Computed values

Calculations on ScMgAg in Pnma with r²SCAN yield an unscreened plasma frequency of 3.09 eV, a v_F,rms of 3.16 ×10⁵ m/s, an interconnect figure of merit ρλ of 17.7 ×10⁻¹⁶ Ω m², a lowest Drude plasma frequency of 2.63 eV, a maximum plasma frequency of 3.32 eV and a resistivity × MFP along the best axis of 16.0 ×10⁻¹⁶ Ω m².